DFT results

1. Ag2Mn3F12 in P-4m2: PBE theoretical density 4.07 g/cm³, E_hull (compound itself excluded from the hull) 49 meV/atom, cohesive energy E_c 3.84 eV atom⁻¹, density of states at the Fermi level 0.05 per eV per atom
2. Lu2Mn3Ir in P63/mmc: r2SCAN theoretical density 11.09 g/cm³, E_hull (compound itself excluded from the hull) 3 meV/atom, cohesive energy E_c 4.68 eV atom⁻¹, density of states at the Fermi level 0.75 per eV per atom
3. BaPaUO6 in P42/mmc: r²SCAN+U theoretical density 7.20 g/cm³, E_hull (compound itself excluded from the hull) 49 meV/atom
4. Li3CuH5 in P4/mbm: r2SCAN theoretical density 1.96 g/cm³, E_hull (compound itself excluded from the hull) 124 meV/atom, cohesive energy E_c 2.44 eV atom⁻¹, density of states at the Fermi level 0.20 per eV per atom
5. RuOsAl2 in Fm-3m: r2SCAN theoretical density 10.72 g/cm³, E_hull (compound itself excluded from the hull) 21 meV/atom, cohesive energy E_c 5.98 eV atom⁻¹, density of states at the Fermi level 0.69 per eV per atom
6. TlMnZrF7 in Cmcm: PBE theoretical density 5.08 g/cm³, E_hull (compound itself excluded from the hull) -4 meV/atom, cohesive energy E_c 4.99 eV atom⁻¹
7. Hf9Re4Sn in P63/mmc: r2SCAN theoretical density 14.40 g/cm³, cohesive energy E_c 6.78 eV atom⁻¹, density of states at the Fermi level 0.606 per eV per atom
8. Cs4PtI2 in Imma: PBE theoretical density 3.48 g/cm³, cohesive energy E_c 2.45 eV atom⁻¹
9. Sr4N2Te in R-3m: r²SCAN+rVV10 theoretical density 4.29 g/cm³, E_hull (compound itself excluded from the hull) 189 meV/atom, cohesive energy E_c 3.79 eV atom⁻¹, density of states at the Fermi level 0.27 per eV per atom
10. quadruple perovskite YCu3Fe4O12 in Im-3: r²SCAN+U theoretical density 5.78 g/cm³, E_hull (compound itself excluded from the hull) 24 meV/atom
11. KNbO3 in P63/mmc: r2SCAN theoretical density 4.16 g/cm³, E_hull (compound itself excluded from the hull) 113 meV/atom, cohesive energy E_c 5.83 eV atom⁻¹ [expt.: KNbO3 (rhombic, Amm2): density = 4.64 g/cm³]
12. LaRhTe in Pnma: r2SCAN theoretical density 8.23 g/cm³, cohesive energy E_c 5.16 eV atom⁻¹, density of states at the Fermi level 0.03 per eV per atom
13. Lu2Ni2Sn in Cmmm: r2SCAN theoretical density 10.27 g/cm³, cohesive energy E_c 4.85 eV atom⁻¹, density of states at the Fermi level 0.568 per eV per atom
14. LiAlAsCl7 in P63mc: r²SCAN+D4 theoretical density 2.12 g/cm³
15. TiMn2 in R-3m: r2SCAN theoretical density 6.33 g/cm³, E_hull (compound itself excluded from the hull) 30 meV/atom, cohesive energy E_c 3.82 eV atom⁻¹, density of states at the Fermi level 0.64 per eV per atom
16. La2V2O3Se2 in I4/mmm: r2SCAN theoretical density 6.29 g/cm³, E_hull (compound itself excluded from the hull) -4 meV/atom, cohesive energy E_c 6.05 eV atom⁻¹